## Mo3W2Mg3N10(0001) slab (P63/mmc)
r2SCAN results
E_vac − EF: 3.33 eV

## Cu2CdSnSe2S2 (Fmm2), temperature: 300
Boltzmann equation in PET-MAD, on a structure that the potential relaxed and DFT didn't results
directionally averaged lattice contribution to the thermal conductivity at 300 K (MLFF + BTE): 4.04 W/m-K
maximum directional lattice thermal conductivity κ_lat at T = 300 K (BTE with MLIP force constants): 4.09 W/m-K
smallest principal value of the MLIP-based BTE lattice thermal conductivity tensor at 300 K: 4.00 W/m-K
ratio of maximum to minimum directional lattice thermal conductivity at 300 K from the Boltzmann transport equation with a machine learning interatomic potential: 1.02
isotopically pure mean κL at 300 K (MLIP, BTE): 4.08 W/m-K
average phonon linewidth as a percentage of frequency at 300 K from a BTE calculation with a machine learning potential (MLP): 4.00 %

## LiSb4Se4S4 (F-43m)
r2SCAN+rVV10 results
density: 4.93 g/cm³
energy relative to the most stable decomposition products: 63 meV per atom
cohesive energy per atom: 3.12 eV per atom
electronic density of states at the Fermi level N(EF): 0.39 per eV per atom

## CuPb4Se4Br (P3m1)
HSEsol results
theoretical E_gap: 0.96 eV

## CoNiBe2 (P4/mmm)
r2SCAN results
bulk resistivity at room temperature: 6.5 μΩ-cm

## TiPtCdCuO6 (P2221)
r2SCAN+rVV10 results
magnetic moment per atom: 0.00 μB per atom

## Al2Hf (Fd-3m)
r2SCAN results
magnetic moment per atom: 0.00 μB per atom

## TiHf2ScN4 (Cmmm)
PBEsol results
cell volume per atom: 10.8 Å3/atom